Calculated properties

Q: What does HLE16 give for the (010) surface plane of arsenopyrite-type FeAsSe (5.8 Å thick)?
A: The conduction band minimum below the vacuum level is 5.6 eV.

Task: estimate the r2SCAN result for the (010) surface of SrWO4 (P2/c) (17.3 Å film).
Answer: conduction band minimum below the vacuum level 3.4 eV

Task: estimate the HSEsol result for the (100) surface plane of PrSF (P4/nmm) (5.8 Å thick) (remark: doubtful).
Answer: conduction band minimum below the vacuum level 3.2 eV

Q: What does r2SCAN give for the (100) surface plane of KPdH (Cmcm) (8.2 Å thick)?
A: The conduction band minimum below the vacuum level is 2.5 eV.

Task: estimate the r2SCAN result for a (110)-oriented film of HgZnS2 (~8 Å thick, indexed on the ordered crystal's axes, outermost S replaced by Te).
Answer: conduction band minimum below the vacuum level 3.8 eV

Q: What does PBEsol give for P substituting for S (next to 1 Hf and 2 Sn) in a sheet of HfSnS4 (12.5% P) (remark: doubtful)?
A: The conduction band minimum below the vacuum level is 5.9 eV.

Q: What does r2SCAN+rVV10 give for S_Se in a sheet of Si2Se (substituted fraction x = 1/16)?
A: The conduction band minimum below the vacuum level is 4.7 eV.

Q: What does r2SCAN+D3(BJ) give for a nanosheet of In2Ga4Te5Se (Cm) (2-layer) (remark: doubtful)?
A: The conduction band minimum below the vacuum level is 3.6 eV.

Q: What does MVS give for the (11-20) surface plane of CdZn2S2Se (R3m) (9.8 Å thick)?
A: The conduction band minimum below the vacuum level is 3.4 eV.

Q: What does r2SCAN+D3(BJ)-ATM give for the (100) surface of Zn6S5Te (C2) (11.6 Å film)?
A: The conduction band minimum below the vacuum level is 3.5 eV.

Q: What does HSE06 give for a nanosheet of vanadium(III) oxychloride (VOCl) (Pmmn) (2-layer) (remark: doubtful: this k-mesh is coarse for a metal)?
A: The conduction band minimum below the vacuum level is 4.7 eV.

Q: What does HSE06 give for the (11-20) surface plane of MgHg3S3Se (R3m) (8.3 Å thick)?
A: The conduction band minimum below the vacuum level is 4.3 eV.

Task: estimate the rMS-RPBEl result for the (11-20) surface plane of ScIn3GaN5 (R3m) (6.9 Å thick).
Answer: conduction band minimum below the vacuum level 3.6 eV

Task: estimate the HSE06@PBE result for a nanosheet of SnGeSb4Te8 (C2/m) (2-layer).
Answer: conduction band minimum below the vacuum level 4.0 eV

Q: What does rVV10 give for a nanosheet of TaWReS6 (Cm) (thickness 1 layer)?
A: The conduction band minimum below the vacuum level is 4.6 eV.

Task: estimate the HSE06 result for the (11-20) surface of BaIrPdO6 (P312) (10.5 Å film) (remark: doubtful).
Answer: conduction band minimum below the vacuum level 5.2 eV